DFT results

Formula, Symmetry, System, Method, Remark, Result
Rb2HgO2(110) surface, "I4/mmm, No. 139", 11.6 Å thick, HSE06, -, computed lowest direct band-gap energy E_dir 3.490 eV
Sb2Se3, -, "S(Se) center (site 1 of 2) in a sheet, sublattice concentration 1/18", LDA, doubtful: the result may have an error that comes from the set-up or the analysis, electron affinity (EA) 4.1 eV
AgNCO, "P2_1/m, No. 11", "Sb(O) center, sublattice concentration 1/8", RS-DDH, doubtful: the result may have an error that comes from the set-up or the analysis, largest on-site spin moment 0.133 Bohr magnetons
Na2TlInS4, P2/m, "neutral Tl vacancy, 32-atom cell", PBEsol, -, net spin magnetic moment per cell 3 Bohr magnetons; largest on-site spin moment 0.291 Bohr magnetons